Within PBE0-D3(BJ), the gas-phase reaction SiH2(thf) → SiH2 + THF (thf: tetrahydrofuran) is found to have a d(Si-O) to the leaving ligand in the reactant of 1.956 Å, a cumulative Wiberg-Mayer bond order of the leaving ligand to the remaining fragment of 0.46, a compliance-based force constant of the bond that breaks of 100 N/m, a Bader fragment charge of the leaving ligand before dissociation of -0.01 e and an electronic bond dissociation energy without fragment relaxation of 116 kJ mol⁻¹.